DFT results

[PET-OMAD-S+D3(BJ) (machine-learned potential)] SrCaBi4O8 (space group Cm): lowest optical phonon at the zone centre (negative if imaginary) = 37.04 cm⁻¹
[PBEsol] orthorhombic CoNiAgCu (space group Pmm2): lowest optical phonon at the zone centre (negative if imaginary) = 98.91 cm⁻¹
[PBEsol] TiRuNiAl (space group F-43m), on the lattice of HfRuNiAl: lowest optical phonon at the zone centre (negative if imaginary) = 157.3 cm⁻¹
[r2SCAN] hexagonal molybdenum diarsenide (space group P63/mmc), lattice parameters set to CrAs2 values: lowest optical phonon at the zone centre (negative if imaginary) = 51.94 cm⁻¹
[PBEsol] tetragonal NbTi2AlB (space group P4/mmm), lattice parameters set to HfTi2AlB values: lowest optical phonon at the zone centre (negative if imaginary) = 151.5 cm⁻¹
[PET-OMat-S (machine-learned potential)] tetragonal CaNiGe (space group P4/nmm): lowest optical phonon at the zone centre (negative if imaginary) = 66.02 cm⁻¹
[PBEsol] trigonal In6P3AsSb2 (space group P3m1): lowest optical phonon at the zone centre (negative if imaginary) = 24.12 cm⁻¹, mean lattice thermal conductivity at 300 K = 8.341 W/(m K), lattice thermal conductivity across the c axis at 300 K = 9.657 W/(m K), mean lattice thermal conductivity at 300 K with a single isotope of each element = 8.366 W/(m K)
[PBEsol] orthorhombic Ti2In (space group Cmcm), (001) plane strained biaxially by -0.75%: lowest optical phonon at the zone centre (negative if imaginary) = 26.61 cm⁻¹